Calculated properties

At the TASK level, a near-interface O vacancy in SiO2/4H-SiC(11-20) (4.9 Å into the amorphous SiO2 from interface 1, at a site bonded to 2 Si) (remark: one site in one model; a metastable level in HSE06; the same calculation in HSE06 missed its lab check) shows a +1/0 trap level above the valence band edge of 4H-SiC of 0.02 eV.